DFT results

We ran hybrid DFT (HSE06) on the $\mathrm{Ge_{Zr}}$-$\mathrm{Nb_{Zr}}$ associate in monoclinic ZrO$_{2}$ (charge -2, spin 1/2, about C1 symmetry, nucleus: Ge with 3 O at 1.95 to 2.02 Å, part of the defect, 3.09 Å from the atom with the most spin) and found that its quadrupole coupling eQVzz/h of ⁷³Ge is 51.0 MHz, its field-gradient asymmetry η is 0.35, its net spin on the atom (in its Voronoi cell) is 0.001 electrons, its net s spin on the atom (in its PAW sphere) is -0.001 electrons and its net p spin on the atom (in its PAW sphere) is 0.002 electrons.
When Se on Si's site next to Te on Si's site in diamond cubic Si (space group Fd-3m) (charge +1, spin 1/2, about C3v symmetry, nucleus: Si with 4 Si at 2.35 to 2.36 Å, 3.87 Å from the atom with the most spin, mean of 3 alike) is calculated with hybrid DFT (HSE06) (remark: probably depends on the cell's size; sensitive to the k-mesh; the isotropic part lacks core polarization), the isotropic ²⁹Si hyperfine coupling a is -15.7 MHz and the axial ²⁹Si hyperfine coupling b (A∥ = a + 2b) is -0.70 MHz.